crystal, system, theory, remark, isotropic ¹¹B hyperfine coupling a [MHz], axial ¹¹B hyperfine coupling b (A∥ = a + 2b) [MHz]
h-boron nitride, "H–H complex (Hᵢ–Hᵢ), at the measured lattice, charge -1, spin 1/2, about C2h symmetry, nucleus: B with 1 H at 1.41 Å and 3 N at 1.49 to 1.50 Å, 1.41 Å from the atom with the most spin, mean of 2 alike", HSE06, this charge is never the stable one; in a test radical the isotropic part was over 25% off the all-electron value, 49.9, 17.0